We ran HSE06 on monoclinic BeZnMg2Te4 [#7] and found that its theoretical energy band gap is 3.18 eV.

When rhombohedral BaSiB2O6 [#148] is calculated with HSE06, the theoretical energy band gap is 6.71 eV.

We ran DD-r2SCANH with spin-orbit coupling on rhombohedral Al2Sr2C2O [#166] and found that its theoretical energy band gap is 1.77 eV.

We ran HSE06 on KAlOS [Cmce] and found that its theoretical energy band gap is 4.49 eV.

We ran HSE06 on tetragonal MgCu4Ca3N4 [#115] and found that its theoretical energy band gap is 1.36 eV.

When monoclinic ordered Rb1.5Na0.5Mg3SnO6 [#12] is calculated with r²SCAN, the theoretical energy band gap is 3.94 eV.

We ran r²SCAN on rhombohedral TiAl6Zn4MgO16 [#166] and found that its theoretical energy band gap is 2.92 eV.

When MgInO(PO4) [P-1] is calculated with r2SCAN+rVV10, the theoretical energy band gap is 4.05 eV.

We ran HSE06 on trigonal Zr2HfLi6N6 [#162] and found that its theoretical energy band gap is 2.81 eV.

When orthorhombic Cs2Te [#62] is calculated with HSE06+D3, the theoretical energy band gap is 2.79 eV.

We ran HSE06 on triclinic SnZnHgCuLi3SiS8 [#1] and found that its theoretical energy band gap is 2.14 eV.

We ran PBE0 on cubic GaAuHf [#216] and found that its theoretical energy band gap is 1.43 eV.